1. non-crystalline InGaZnO4 formed by cooling at 3 kelvin per picosecond, O atom (neighbours Ga at 1.83 Å (which has 4 O), In at 2.20 Å (5 O), In at 2.26 Å (6 O), In at 2.42 Å (6 O); 3.34 Å from the defect) at an O vacancy (charge +1; the missing O was bonded to 2 In and 1 Ga; nearest metals In at 2.0 Å, Ga at 2.0 Å, In at 2.1 Å, Ga at 3.3 Å and Zn at 3.5 Å): LAK on r2SCAN geometries (remark: not checked against measurements; a learned potential made the glass; it may ionize in a larger cell; this form is never the stable one in HSE06) one-third of the trace of the ¹⁷O hyperfine tensor -50.5 MHz, smallest-magnitude ¹⁷O A-tensor principal component -41.8 MHz, oxygen-17 principal hyperfine parameter A of intermediate magnitude -41.9 MHz, ¹⁷O hyperfine tensor eigenvalue of greatest magnitude -67.8 MHz